Formula & Space group & Case & Functional & Remark & Substitution energy E_sub [eV] \\
\hline
rubidium potassium copper arsenide RbK2Cu3As2 & No. 166 & Sn_As defect, 1 in 8 & optB88-vdW & doubtful: it includes the strain energy of another functional's geometry & 1.80 \\
Ti-Ir-Zn-Ga compound TiIr4Zn2Ga & No. 123 & Nb_Ti defect, 1 in 4 & MACE-MPA-0 (machine-learned potential) & - & 1.03 \\
tungsten hemicarbide (W2C) & No. 60 & Mo_W defect, 1 in 16 & PBEsol & - & -0.21 \\
Sr-Ag-Sn compound SrAg6Sn2 & No. 123 & Cu_Ag defect (14-fold site), 1 in 24 & r²SCAN+SOC & doubtful: it includes the strain energy of another functional's geometry & 0.27 \\
Y8GeAs4S3 & No. 166 & Sb_As defect (site 2 of 2), 1 in 8 & PBEsol & - & 1.19 \\
strontium palladium indium arsenide Sr2Pd4InAs3 & No. 21 & Ca_Sr defect, 1 in 6 & PBEsol & - & 0.16 \\
La-Y-Ir-Cu compound LaY2Ir7Cu2 & No. 12 & Lu_Y defect, 1 in 6 & HSE06 & - & 0.02 \\
Mg2SiO4 & Cmc21 & C substituting for O (site 1 of 4), 1 in 24 & SevenNet-l3i5+D3(BJ) (machine-learned potential) & - & 8.11 \\
Sc-Mo-Ni compound ScMoNi6 & No. 25 & Mn_Mo defect, 1 in 4 & r²SCAN+rVV10 & - & -0.10 \\
Y-Ir-Zn compound YIrZn & No. 157 & Cd_Zn defect, 1 in 9 & HSE06 & doubtful: it includes the strain energy of another functional's geometry & 0.44 \\
Ti-Ni-Al compound TiNi2Al5 & No. 10 & Ga_Al defect (site 3 of 4), 1 in 20 & r2SCAN & - & 0.19 \\
Sr3AlO4F & No. 140 & K_Sr defect (10-fold site), 1 in 12 & HSE06 & doubtful: it includes the strain energy of another functional's geometry & 4.63 \\